At the r²SCAN+rVV10 level, cubic BeSe(110) covered by fcc Al(100) shows a shortest distance across of 2.46 Å and an interface dipole of -0.0722 eV.

According to r²SCAN, a (1 1 0) slab of BiMg9In15Sn7N32 (Cm) has a surface energy of 1.6 J/m².

According to r²SCAN+rVV10, tetragonal MgSiAs2(001) covered by cubic BaF2(110) has a work of separation of 0.461 J/m², a shortest distance across of 1.91 Å and an interface dipole of -1.70 eV.

According to r²SCAN+rVV10, Fm-3m RbF(100) on I-42m Cu2CdGeSe4(001) has a work of separation of 0.369 J/m², a shortest distance across of 2.11 Å and an interface dipole of -1.89 eV.

At the r²SCAN+rVV10 level, cubic AlAs(100) covered by fcc Pt(100), fit 2 shows a shortest distance across of 2.44 Å and an interface dipole of -0.147 eV.

According to r²SCAN+rVV10 with HSE06 band edges, a tetragonal MoO2(101)/cubic GaP(110) stack (remark: this method failed a lab check: a barrier's change between two metals on one substrate) has an electron barrier of 1.04 eV and a hole barrier of 1.17 eV.

At the HSE level, Na3CuTa4O12 (R3) shows a calculated band gap with spin-orbit coupling of 2.38 eV.

At the r²SCAN+rVV10 with HSE06 band edges level, orthorhombic PbZrO3(001) with a zinc-blende ZnTe(100) overlayer shows a valence offset (film less substrate) of 1.56 eV and a conduction offset (film less substrate) of 0.0576 eV.

At the r²SCAN+rVV10 with HSE06 band edges level, trigonal Te(10-10) with an orthorhombic AgCu2PS4(010) overlayer shows a valence offset (film less substrate) of -0.776 eV and a conduction offset (film less substrate) of 1.31 eV.

At the r²SCAN+rVV10 with HSE06 band edges level, rhombohedral ZnPtF6(01-12) with a rhombohedral Sb2Te3(0001) overlayer shows a valence offset (film less substrate) of 3.61 eV and a conduction offset (film less substrate) of -0.443 eV.

At the r²SCAN+rVV10 level, cubic ZrN(100) covered by hexagonal NiSb(10-10) shows a work of separation of 1.41 J/m², a shortest distance across of 2.90 Å and a contact potential of 2.57 eV.

According to HSE06 with spin-orbit coupling where it matters, over all directions, Cd6OS5 (P-4m2) has a mean electron effective mass of 0.18 electron masses.